Within r2SCAN meta-GGA, a (100) slab of Nb2ZrC2 (~10 Å thick, indexed on the ordered crystal's axes) is found to have a DOS within ~0.2 eV of EF of 0.391 states/eV per atom.

A neutral Ge-on-Be antisite (Ge_Be) in HgBeGeSe4 (space group I-4) (35-atom cell, chemical potentials of the pure elements) was studied in DFT (PBEsol), where its energy of formation equals 1.91 eV.

Ta at the Nb position (Ta_Nb) in Mo5VNb2 (space group I4/mmm) (with 12.5% tantalum) was studied in DFT (PBEsol), where its DOS within ~0.4 eV of EF equals 0.622 states/eV per atom.

Within r2SCAN meta-GGA, the (100) surface of Ru2CuAl3 (space group Pmma) (10.4 Å film) is found to have a DOS within ~0.2 eV of EF of 0.602 states/eV per atom.

Within r2SCAN meta-GGA, a (001) slab of MoTi2C3 (space group Pnma) (4.6-Å-thick slab) is found to have an E_vac − EF of 4.17 eV.

Within GW (G₀W₀@r2SCAN), Fe at the Cr position (Fe_Cr) in CrBaS2 (space group P4/nmm) (substituted fraction x = 1/8) is found to have a computed width of the largest electronic gap close to EF of 1.032 eV and a computed energy gap between occupied and unoccupied states of 1.032 eV.

Within r2SCAN-L, In substituting for Al (site 2 of 3) in Ti4TaAl5 (space group P4/mmm) (1 in 20) is found to have a DOS within ~0.4 eV of EF of 0.776 states/eV per atom.

Within PET-OMAD-S+D3(BJ) (machine-learned potential), the (100) surface of Hg2ZnSTe2 (space group I-4m2) (6.5 Å film) is found to have a surface energy of 0.47 J/m².

PtTaSi (space group Pnma) was studied in PET-OMat-S (machine-learned potential), where its formation energy from the elements equals -0.74 eV per atom.

A (100) slab of cadmium diarsenide (CdAs2) (space group Pna21) (10.3-Å-thick slab) was studied in PET-OMAD-S+D3(BJ) (machine-learned potential), where its surface energy equals 0.57 J/m².

Co substituting for Pt in PtCu3 (space group Pm-3m) (1 in 8) was studied in HSE06 hybrid DFT, where its DOS within ~0.4 eV of EF equals 0.242 states/eV per atom, its spin polarization around the Fermi energy equals -2.98 % and its largest on-site spin moment equals 2.004 μB.

Re at the Ta position (Re_Ta) in L12 Co3Ta (space group Pm-3m) (substituted fraction x = 1/8) was studied in DFT-LDA (remark: doubtful: it includes the strain energy of another functional's geometry), where its ΔE_sub equals 0.83 eV.

Ag3FrS2 (space group P-3m1) was studied in DFT (PBEsol), where its computed bandgap energy equals 1.97 eV.

The (010) surface of Tl2Te3 (space group C2/c) (9.7 Å film) was studied in r2SCAN meta-GGA, where its ⟨dNN⟩ equals 3.053 Å, its film thickness (nucleus to nucleus) equals 8.005 Å and its shortest interatomic distance equals 2.798 Å.

S at the O position (S_O) (site 2 of 3) in Hf2Sr3O7 (space group Ccce) (substituted fraction x = 1/14) was studied in r2SCAN meta-GGA, where its a equals 5.755 Å, its b lattice parameter equals 22.00 Å, its c equals 5.751 Å, its mean shortest interatomic distance from the doping site equals 2.570 Å and its change in cell volume per atom equals 4.233 %.

A neutral missing K atom (v_K) in CuKH2 (space group C2/m) (simulation box of 32 atoms) was studied in r2SCAN+D3(BJ)-ATM, where its computed width of the largest electronic gap close to EF equals 1.651 eV and its computed energy gap between occupied and unoccupied states equals 0.000 eV.